## BaBrI (F-43m), at 4 GPa
PBE+D3(BJ) results
volume: 37.2 Å³ per atom

## rhombohedral GeSb2Se2Te2 (R-3m, No. 166), +3% equibiaxial strain in (0001)
r²SCAN+rVV10 results
density of states within about 0.2 eV of the Fermi level: 0.194 states/eV per atom